formula, symmetry, system, functional, remark, result
Si6CGe5, P3m1, "Si-site Al (site 6 of 6), 1 of 18 replaced", DFT-PBE, -, density of states within about 0.4 eV of the Fermi level 0.112 states/eV per atom
ThRu3B2, P6/mmm, -, DFT-r2SCAN, -, density of states within about 0.4 eV of the Fermi level 0.633 states/eV per atom; shear modulus (Hill average) 109.8 GPa; Young's modulus (Hill average) 286.0 GPa; elastic constant C11 421.0 GPa; elastic constant C12 178.8 GPa; elastic constant C13 144.5 GPa
B20 PtAl, P213, "Al-site Ga, 6.25% Ga substitution", rev-vdW-DF2, doubtful, density of states within about 0.4 eV of the Fermi level 0.175 states/eV per atom
intermetallic NiCuAl2, P2/m, "Al-site Si (next to 6 Al, 2 Cu and 4 Ni), 1 of 16 replaced", DFT-r2SCAN, -, density of states within about 0.4 eV of the Fermi level 0.346 states/eV per atom
AlIn3, I4/mmm, -, DFT (LDA), doubtful, density of states within about 0.4 eV of the Fermi level 0.410 states/eV per atom
intermetallic AgCu2Sn, P21/m, -, optB88-vdW, -, density of states within about 0.4 eV of the Fermi level 0.246 states/eV per atom
HfTaSe3Te, Pm, -, r2SCAN+D3(BJ), -, density of states within about 0.4 eV of the Fermi level 0.399 states/eV per atom
Hf5CN4, I4/m, "neutral antisite C on the N sublattice, supercell size: 30 atoms", DFT (LDA), -, density of states within about 0.4 eV of the Fermi level 0.246 states/eV per atom
MoReS3Te, P3m1, -, PBE+D3(BJ), -, density of states within about 0.4 eV of the Fermi level 0.312 states/eV per atom
InGaSbAs, P3m1, "Sb-site Se, 25% Se substitution", DFT (LDA), -, density of states within about 0.4 eV of the Fermi level 0.203 states/eV per atom
TaWS2Se2, P3m1, "neutral Se vacancy (next to 3 W), supercell size: 24 atoms", vdW-DF-C09, -, density of states within about 0.4 eV of the Fermi level 0.421 states/eV per atom
Nb2CP, P63/mmc, "Mo substituting for Nb, 1 in 16", rev-vdW-DF2, -, density of states within about 0.4 eV of the Fermi level 0.364 states/eV per atom
Ta2Pt2SSe7, Pm, -, DFT-PBEsol, -, density of states within about 0.4 eV of the Fermi level 0.362 states/eV per atom
intermetallic TiTaW2, P-3m1, -, DFT-r2SCAN, -, density of states within about 0.4 eV of the Fermi level 0.976 states/eV per atom
PdTe2, P-3m1, "neutral Pd vacancy, 27-atom cell", DFT-r2SCAN, -, density of states within about 0.4 eV of the Fermi level 0.449 states/eV per atom
ordered Hf0.75Zr0.25N, Pm-3m, "neutral N vacancy (next to 6 Hf), supercell size: 32 atoms", DFT-PBEsol, -, density of states within about 0.4 eV of the Fermi level 0.329 states/eV per atom
CsCl-type NiAl, -, "Al-site Ga, 25% Ga substitution", DFT-PBEsol, -, density of states within about 0.4 eV of the Fermi level 0.455 states/eV per atom
ordered Sn0.375Si0.125Ge0.5, P-43m, "Sn-site Sb, 1 of 12 replaced", DFT-PBE, doubtful, density of states within about 0.4 eV of the Fermi level 0.139 states/eV per atom
η2-AlCu, C2/m, "Cu-site Ag (site 3 of 3), 1 of 15 replaced", DFT-PBE, -, density of states within about 0.4 eV of the Fermi level 0.181 states/eV per atom
Hf4C3N, Pm-3m, "neutral native Hf interstitial, supercell size: 32 atoms", TPSS, -, density of states within about 0.4 eV of the Fermi level 0.245 states/eV per atom
ordered PtGe0.5Si0.5, Pm, "Ge-site Sb (site 3 of 4), 12.5% Sb substitution", TPSS, -, density of states within about 0.4 eV of the Fermi level 0.292 states/eV per atom
ordered Ga0.25Al0.75, Cmmm, -, DFT-PBE, -, density of states within about 0.4 eV of the Fermi level 0.392 states/eV per atom
intermetallic CaCu5, P6/mmm, "Ca-site Ta, 16.7% Ta substitution", DFT-r2SCAN, -, density of states within about 0.4 eV of the Fermi level 0.434 states/eV per atom
intermetallic TiWCo4, P-6m2, -, DFT-PBE, -, density of states within about 0.4 eV of the Fermi level 1.490 states/eV per atom; spin polarisation near the Fermi level -6.17 %; largest spin moment on one atom 0.902 μB
ordered Sn0.25Si0.25Ge0.5, P-4m2, -, PW91, -, density of states within about 0.4 eV of the Fermi level 0.052 states/eV per atom; energy of mixing from SiGe and SnGe in the F-43m structure 45.12 meV/atom
TiMoS3Se, P3m1, "neutral H interstitial, 24-atom cell", DFT (LDA), "doubtful: the average over energy may be far from the value at the Fermi level itself, and can even change the other way", density of states within about 0.4 eV of the Fermi level 0.249 states/eV per atom
AgLi, R-3m, -, DFT-PBEsol, -, "density of states within about 0.4 eV of the Fermi level 0.284 states/eV per atom; Drude plasma energy (mean over directions) 7.657 eV; Drude plasma energy (in the basal plane) 7.655 eV; Drude plasma energy (along c) 7.661 eV; resistivity times mean free path, ρλ (mean over directions) 9.438 10⁻¹⁶ Ω m²; resistivity times mean free path, ρλ (in the basal plane) 9.421 10⁻¹⁶ Ω m²"
SnGeTeSe3, -, two-dimensional (2D) nanosheet, PBE+SOC, -, density of states within about 0.4 eV of the Fermi level 0.345 states/eV per atom
hafnium titanium nitride HfTi2N3, R32, -, DFT-PBE, -, density of states within about 0.4 eV of the Fermi level 0.603 states/eV per atom; spin polarisation near the Fermi level 18.86 %; largest spin moment on one atom 0.290 μB
HfTi3N4, Pm-3m, -, DFT (LDA), -, density of states within about 0.4 eV of the Fermi level 0.416 states/eV per atom
Ba2RuNbO6, P4/mmm, -, DFT-r2SCAN, -, density of states within about 0.4 eV of the Fermi level 0.222 states/eV per atom; spin polarisation near the Fermi level -57.84 %; largest spin moment on one atom 0.917 μB
CSi3, P3m1, "C-site Al (site 1 of 2), 1 of 8 replaced", GFN1-xTB (tight binding), -, density of states within about 0.4 eV of the Fermi level 0.164 states/eV per atom